Computed values

## amorphous SiO₂ surface carrying 4.1 × 10¹⁴ OH/cm², band of the Si-O stretch of O bonded to Hf and Si (one mode per cell) at the reacting site before the step O-H* + (O)2Hf(NEtMe)2* → (O)3Hf(NEtMe)* + HNEtMe (earlier: Hf(NEtMe)4 binds at O-H and loses NEtMe as HNEtMe, then the grafted group loses NEtMe as HNEtMe to another O-H), 1.5 nm² supercell
PBEsol results
remark: not checked against measurements; one small patch, and a learned potential made the glass
IIR per cell (E ⊥ surface): 4.3 km/mol